When InNiRbCl6 in P312, #149 is calculated with PBEsol, the C44 is 7.15 GPa, the maximum spin magnetic moment on a single atom is 1.459 Bohr magnetons, the Poisson's ratio (Voigt–Reuss–Hill average) is 0.305, the polycrystalline longitudinal sound velocity is 3.222 km s⁻¹, the transverse wave speed c_T in a polycrystalline solid is 1.705 km s⁻¹ and the Debye temperature derived from elastic moduli is 186.0 K. When AgYMg2 in Cmcm, #63 is calculated with r2SCAN, the lattice constant a is 4.469 Å, the lattice constant b is 10.36 Å and the lattice constant c is 8.058 Å. When SnRh3 in P63/mmc, #194 is calculated with PBEsol, the DOS near E_F (about ±0.2 eV) is 0.827 states/eV per atom. When Al replacing Pt (Al_Pt) in NiPt2Fe2Mn in P2/m, #10 (1 of 16 replaced) is calculated with PBEsol, the DOS near E_F (about ±0.4 eV) is 0.995 states/eV per atom, the total spin magnetic moment of the cell is 0.001 Bohr magnetons and the maximum spin magnetic moment on a single atom is 3.364 Bohr magnetons. When the neutral Te vacancy (V_Te) (site 2 of 3) in Hg3MgTe4 in Pmn21, #31 (32-atom simulation cell) is calculated with HSE06, the average outward displacement of the defect's nearest neighbors is -0.030 Å and the maximum host-atom displacement Δr_max is 0.924 Å. We ran r2SCAN on the (110) surface of NbWMo3 in I4mm (6.7 Å film) and found that its mean NN distance is 2.666 Å, its slab thickness between the outermost nuclei is 4.605 Å and its minimum distance between any two atoms is 2.629 Å. When alpha-Mg2C3 is calculated with PBEsol, the ΔE_f is 0.18 eV per atom. When it is measured, the formation enthalpy is 80 kJ/mol (298 K). We ran HISS+SOC on a (100) slab of Nb3N in Pnma, #62 (8.2 Å thick layer) (remark: doubtful: it includes the strain energy of another functional's geometry) and found that its surface energy γ is 2.63 J/m². We ran PBEsol on a neutral Zn vacancy in a sheet of ZnIn2S4 (28-atom cell) (remark: doubtful: the moment doesn't fit the electron count, so bands are partly filled on this k-mesh) and found that its calculated energy of the lowest unoccupied state relative to the highest occupied state is 0.000 eV. We ran LDA on Sn replacing P (Sn_P) in ZnLiPO4 in I-4, #82 (1 of 5 replaced) (remark: doubtful: it includes the strain energy of another functional's geometry) and found that its substitution energy E_sub is 7.07 eV. When Si replacing As (Si_As) (6-fold site) in ZnCaSrAs2 in Cmc21, #36 (1 of 12 replaced) is calculated with PET-MAD-S 1.6 (machine-learned potential), the substitution energy E_sub is 2.32 eV. When a neutral Ar interstitial defect (Ar_i) in CuMgCa in Pbcm, #57 (24-site supercell, all Δμ = 0 relative to the elemental phases) is calculated with HSE06 (remark: doubtful: it includes the strain energy of another functional's geometry), the E_form is 3.58 eV. When BaGa2Ge2 in Cmcm is calculated with PBEsol, the Debye temperature derived from elastic moduli is 261.5 K. When a (100) slab of K3OBr in P4/mbm, #127 (10.9 Å thick layer) is calculated with AM05, the valence band maximum below the vacuum level is 1.09 eV. When a neutral Cu-on-Sn antisite (Cu_Sn) (site 2 of 2) in Sn3CuAu4 in P-6m2, #187 (32-atom simulation cell) is calculated with PBEsol, the DOS near E_F (about ±0.4 eV) is 0.411 states/eV per atom. When a nanosheet of DySI in Pmmn, #59 (1-layer-thick film) is calculated with BEEF-vdW (remark: not the ground state), the net magnetization is 1.67 μB/atom. When Cu2C2N2SeS in Pm, #6 is calculated with r2SCAN, the V/N is 18.2 A^3/atom. We ran r2SCAN on a (100) slab of InCuAu2 in I4/mmm, #139 (4.2 Å thick layer) and found that its DOS near E_F (about ±0.2 eV) is 0.395 states/eV per atom. We ran r²SCAN+D3(BJ)+SOC on a (010) slab of RuTiSi in Pnma, #62 (3.9 Å thick layer) and found that its DOS near E_F (about ±0.2 eV) is 0.644 states/eV per atom. When Cu4Au5Pd in Cmmm, #65 is calculated with PBEsol, the bulk elastic modulus is 175 GPa. We ran HSE06 on a (11-20) slab of InAgTi in P63/mmc, #194 (4.6 Å thick layer) (remark: doubtful: it includes the strain energy of another functional's geometry) and found that its surface energy γ is 1.00 J/m². When As substituting for Se (next to 1 Nb and 2 Ti) in a sheet of Nb2TiSe6 (1 in 18) is calculated with r2SCAN, the WF is 5.14 eV. When Ba substituting for Rb (7-fold site) in Rb2LiAsO4 in P21 (1 in 8) is calculated with r²SCAN+D4 (remark: doubtful: it includes the strain energy of another functional's geometry), the substitution energy E_sub is -0.32 eV. When Sb substituting for S (site 3 of 3) in HfS3 in P21/m (1 in 24) is calculated with rVV10, the substitution energy E_sub is 3.80 eV.